Calculated properties

compound; symmetry; system; functional; remark; result
Sr2CaBN3; P4/mmm, tetragonal; hydrogen interstitial; DFT-HSE06; -; "donor level (+/0) above Ev 1.70 eV; donor level (+/0) below Ec 0.00 eV"
Sc2TeSe2; Immm, orthorhombic; substitutional nitrogen on the selenium site; r²SCAN+rVV10 with HSE06 band edges; -; "acceptor level (0/−) above Ev 0.01 eV; acceptor level (0/−) below Ec 1.33 eV"
Bi3SbTe6; P21/m; (10-2) surface, ending in Te over Te and SbTe2; r²SCAN+rVV10; -; outward shift δz of outer Te atoms with respect to mid-slab 0.15 angstrom
Ca3Rh8B6; Fmmm; dilute P solute; DFT-r2SCAN; it replaces B; "dissolution enthalpy under solute-saturated conditions 0.47 eV; volume change 7.4 Å³ per solute atom"
(100) intermetallic NiHg4 surface; Im-3m, cubic; terminated by half a plane of Hg over Ni; DFT-r2SCAN; -; surface energy γ 0.79 J/m^2
(001) Cr5B2P surface; I4/mcm, tetragonal; terminated by half a plane of P over 2 Cr; DFT-r2SCAN; -; work function 4.64 eV
copper zinc aluminum sulfide CuZn2AlS4; I-42m, tetragonal; (101)-oriented surface, terminated by half a plane of Cu over S, from the bulk band edges; DFT-HSE06; -; electron affinity χ 3.25 eV
mercury zinc selenide HgZn2Se3; Cc, monoclinic; substitutional lithium on the zinc site, Wyck. 4a, frac. coords. 0.0 0.25 0.51; DFT-HSE06; -; "acceptor level (0/−) above Ev 0.04 eV; acceptor level (0/−) below Ec 1.40 eV"